First-principles data

formula & symmetry & system & method & result \\
\hline
beta-silicon nitride & - & V(N)-C(Si) complex, charge +1, Cs symmetry, atom: the defect's C, with 3 N as neighbours & r2SCAN & highest local vibrational mode (LVM) frequency with only this atom allowed to move 1098 cm^-1; second-highest vibrational wavenumber from the single-atom partial Hessian (all other atoms frozen) 1031 cm^-1; Einstein wavenumber along the softest principal axis (all other atoms fixed) 674 cm^-1 \\
diamond cubic silicon & - & Cu(i)-Al(Si) complex, charge 0, C3v symmetry, atom: the defect's Al, with 4 Si and 1 Cu as neighbours & PBEsol at r2SCAN's lattice & Einstein wavenumber ν̃_E in the stiffest direction with the remaining atoms held fixed (supercell of 64 sites, one k-point) 431 cm^-1 \\
monoclinic hafnium oxide & P2_1/c, #14 & O(i)-Zr(Hf) complex, charge +2, C1 symmetry, atom: the defect's O, with 2 O and 2 Hf as neighbours & PBEsol at r2SCAN's lattice & highest local vibrational mode (LVM) frequency with only this atom allowed to move 596 cm^-1 \\
α-quartz silica & - & S(O)-B(Si) complex, charge +2, C1 symmetry, atom: the defect's B, with 3 O as neighbours & r2SCAN & highest local vibrational mode (LVM) frequency with only this atom allowed to move 1258 cm^-1; second-highest vibrational wavenumber from the single-atom partial Hessian (all other atoms frozen) 832 cm^-1; Einstein wavenumber along the softest principal axis (all other atoms fixed) 566 cm^-1 \\
4H-silicon carbide & P6_3mc, #186 & C(i), 4H polytype, charge -1, Cs symmetry, atom: the defect's C, with 1 C and 3 Si as neighbours & r2SCAN & highest local vibrational mode (LVM) frequency with only this atom allowed to move 964 cm^-1; second-highest vibrational wavenumber from the single-atom partial Hessian (all other atoms frozen) 928 cm^-1; Einstein wavenumber along the softest principal axis (all other atoms fixed) 575 cm^-1 \\
corundum (alumina) & - & Si(Al)-C(Al) complex, charge +2, C3 symmetry, atom: the defect's C, with 3 O as neighbours & r2SCAN & highest local vibrational mode (LVM) frequency with only this atom allowed to move 1236 cm^-1; second-highest vibrational wavenumber from the single-atom partial Hessian (all other atoms frozen) 1236 cm^-1; Einstein wavenumber along the softest principal axis (all other atoms fixed) 730 cm^-1 \\
HfZrO4 & Pc & interstitial H next to interstitial H, polar orthorhombic phase, Hf and Zr in alternate (001) planes, charge 0, C1 symmetry, atom: the other of the defect's two H, with 1 H, 1 Zr and 2 Hf as neighbours & r2SCAN & highest local vibrational mode (LVM) frequency with only this atom allowed to move 3073 cm^-1; second-highest vibrational wavenumber from the single-atom partial Hessian (all other atoms frozen) 1100 cm^-1; Einstein wavenumber along the softest principal axis (all other atoms fixed) 679 cm^-1 \\
C & Fd-3m & Be on C's site next to O on C's site, charge -2, Cs symmetry, atom: the defect's Be, with 1 O and 3 C as neighbours & PBEsol at r2SCAN's lattice & highest local vibrational mode (LVM) frequency with only this atom allowed to move 989 cm^-1 \\
wurtzite aluminum nitride & - & H(i)-B(Al) complex, charge +1, Cs symmetry, atom: the defect's B, with 3 N and 1 H as neighbours & r2SCAN & highest local vibrational mode (LVM) frequency with only this atom allowed to move 806 cm^-1; second-highest vibrational wavenumber from the single-atom partial Hessian (all other atoms frozen) 801 cm^-1; Einstein wavenumber along the softest principal axis (all other atoms fixed) 687 cm^-1 \\